Simulation summary

hexagonal NaIr₃B (P6/mmm) | r2SCAN | mass density 14.36 g/cm3 | mean nearest-neighbor separation 2.251 Å | a 5.484 Å | c 5.419 Å | ⟨dNN⟩ (Ir site, 2-fold coordination) 2.136 Å